First-principles data

wurtzite GaN, (Be_Ga–As_N) defect complex, in its lowest form at each charge by HSE (remark: not checked against measurements) -> transition level above the valence band top at a hydrostatic volume change of -1.5% (0/-1) 1.449 eV, transition level above the valence band top at a hydrostatic volume change of +1.5% (0/-1) 1.405 eV, transition level above the valence band top at -2% biaxial strain in the (001) plane (0/-1) 1.471 eV, transition level above the valence band top at +2% biaxial strain in the (001) plane (0/-1) 1.276 eV, transition level above the valence band top at -1% strain under uniaxial stress along [100] in the most favourable orientation (0/-1) 1.381 eV, transition level above the valence band top at +1% strain under uniaxial stress along [100] in the most favourable orientation (0/-1) 1.383 eV
4H-SiC, (P_C–Mg_Si) defect complex, in its lowest form at each charge by HSE (remark: not checked against measurements) -> transition level above the valence band top at a hydrostatic volume change of -1.5% (0/-1) 0.926 eV, transition level above the valence band top at a hydrostatic volume change of +1.5% (0/-1) 0.905 eV, transition level above the valence band top at -2% biaxial strain in the (001) plane (0/-1) 0.877 eV, transition level above the valence band top at +2% biaxial strain in the (001) plane (0/-1) 0.810 eV, transition level above the valence band top at -1% strain under uniaxial stress along [100] in the most favourable orientation (0/-1) 0.872 eV, transition level above the valence band top at +1% strain under uniaxial stress along [100] in the most favourable orientation (0/-1) 0.900 eV
monoclinic HfO2 [P21/c], S on O's site next to S on O's site, in its lowest form at each charge by HSE (remark: the supercell may bias an open shell's anisotropy; not checked against measurements) -> transition level above the valence band top at a hydrostatic volume change of -1.5% (0/-1) 5.559 eV, transition level above the valence band top at a hydrostatic volume change of +1.5% (0/-1) 5.434 eV, transition level above the valence band top at -2% biaxial strain in the (001) plane (0/-1) 5.573 eV, transition level above the valence band top at +2% biaxial strain in the (001) plane (0/-1) 5.419 eV, transition level above the valence band top at -1% strain under uniaxial stress along [100] (0/-1) 5.562 eV, transition level above the valence band top at +1% strain under uniaxial stress along [100] (0/-1) 5.415 eV
c-Si, (H_i–S_Si) defect complex, in its lowest form at each charge by HSE -> transition level above the valence band top at a hydrostatic volume change of -1.5% (+1/0) 1.087 eV, transition level above the valence band top at a hydrostatic volume change of +1.5% (+1/0) 1.106 eV, transition level above the valence band top at -1% strain under uniaxial stress along [110] in the most favourable orientation (+1/0) 1.020 eV